DFT results

wurtzite AlN with O on 12.5% of the anion sites and compensating vacancies on 4.17% of the cation sites, stress-free, Al46N42O6 cell, single domain
functional: PBEsol
remark: not checked against measurements
C11: 340 GPa
C12: 123 GPa
C13: 101 GPa
C33: 320 GPa
C44: 102 GPa

polar orthorhombic (Pca21) Hf0.5Zr0.5O2 with Lu on 3.12% of the cation sites and Ta on 3.12% of the cation sites, stress-free, one quasi-random Hf15Zr15LuTaO64 cell, single domain, axis 1 the long one and 3 along the polarization as counted from fluorite
functional: r2SCAN
remark: not checked against measurements
C11: 361 GPa
C22: 399 GPa
C33: 390 GPa
C23: 129 GPa
C13: 104 GPa
C12: 138 GPa

O-deficient orthorhombic Pca2_1 ZrO2 with uncompensated vacancies on 6.25% of the O sites, unstressed Zr32O60 supercell, single-domain, long axis labelled 1, positive 3 along the polarization relative to the fluorite parent phase
functional: r2SCAN+rVV10
remark: not checked against measurements
C11: 360 GPa
C22: 353 GPa
C33: 290 GPa
C23: 108 GPa
C13: 105 GPa
C12: 150 GPa

Ca-substituted polar orthorhombic ZrO2 with Ca on 3.12% of cation sites and 1.56% of the O sites vacant to compensate it, (001) film with ε_xx = ε_yy = -2% in the film plane, one quasirandom Zr31CaO63 supercell, monodomain, index 1 for the long axis, index 3 for the polarization direction relative to fluorite
functional: PBEsol
remark: not checked against measurements
C11: 408 GPa
C22: 366 GPa
C33: 389 GPa
C23: 143 GPa
C13: 137 GPa
C12: 191 GPa

polar orthorhombic (Pca21) Hf0.5Zr0.5O2, (101) film at -3% biaxial strain, one quasi-random Hf16Zr16O64 cell, single domain, axis 1 the long one and 3 along the polarization as counted from fluorite
functional: r2SCAN
remark: not checked against measurements
C11: 425 GPa
C22: 387 GPa
C33: 397 GPa
C23: 138 GPa
C13: 129 GPa
C12: 187 GPa

silicon-doped HfO2 in the polar Pca2_1 phase, Si on 6.25% of cation sites, (001) film with ε_xx = ε_yy = 0% in the film plane, one quasirandom Hf30Si2O64 supercell, monodomain, index 1 for the long axis, index 3 for the polarization direction relative to fluorite
functional: r2SCAN+rVV10
remark: not checked against measurements
C11: 306 GPa
C22: 393 GPa
C33: 390 GPa
C23: 137 GPa
C13: 85 GPa
C12: 125 GPa

scandium-doped wurtzite AlN (16.7% of cation sites), (0001) film, biaxial strain ε = -3%, one Al40Sc8N48 quasirandom cell, no domain walls
functional: r2SCAN
remark: not checked against measurements
C11: 393 GPa
C12: 177 GPa
C13: 130 GPa
C33: 371 GPa
C44: 92 GPa

wurtzite Zn0.67Mg0.33O with Li on 4.17% of the cation sites and compensating vacancies on 2.08% of the O sites, fully relaxed, single Zn30Mg16Li2O47 SQS, single domain
functional: HSE06
remark: not checked against measurements
C11: 194 GPa
C12: 105 GPa
C13: 92 GPa
C33: 178 GPa
C44: 45 GPa